DFT results

SrCuSn in P63/mmc was studied in hybrid DFT (HSE06), where its E_f equals -0.43 eV atom⁻¹.